DFT results

ZrSnSe4 (#10), two-dimensional (2D) nanosheet, 2-layer stack
functional: PBE+D3(BJ)
mean distance to the nearest neighbour: 2.690 Å
height between the outermost atoms: 9.298 Å
mean spacing of the layers: 6.088 Å

HfTa2C3 (I4/mmm), (110) surface, 4.5 Å film
functional: DFT-PBEsol
mean distance to the nearest neighbour: 2.174 Å
distance between the film's outermost nuclei: 2.321 Å
shortest distance between two atoms: 2.140 Å